First-principles data

1. orthorhombic LiIrB (Fddd, orthorhombic): DFT (PBE) G-modulus 69 GPa, elastic modulus (E) 183 GPa